First-principles data

| Compound | System | Theory | Remark | Result |
|---|---|---|---|---|
| interstitial O near the interface of amorphous Al2O3 on amorphous InGaZnO4 | 4.4 Å into the amorphous InGaZnO4 from interface 1, bonded to 2 O at charge +2, bonded to 2 Ga + 1 Zn at charge -2 | r2SCAN | one site in one model; a metastable level in HSE06; the glass itself may hold the carrier; the defect moves or rebonds away from this site; not converged with the cell's size; the same calculation in HSE06 missed its lab check | 0/-1 CTL referenced to the VBM of amorphous InGaZnO4 0.79 eV |
| V_O with 2 added F near the a-HfO2/a-InGaZnO4 interface | d_int = 2.0 Å (in a-InGaZnO4, from interface #2) | HISS | one site in one model; a metastable level in HSE06; the same calculation in HSE06 missed its lab check | +1/0 CTL referenced to the VBM of amorphous InGaZnO4 2.20 eV |
| N_O near the a-SiO2/a-InGaZnO4 interface | d_int = 1.1 Å (in a-InGaZnO4, from interface #2) | HSE06 | one site in one model; the defect moves or rebonds away from this site; includes a wider rearrangement of the stack; an unsure charge correction; this method missed its lab check | +5/+4 CTL referenced to the VBM of amorphous InGaZnO4 1.37 eV |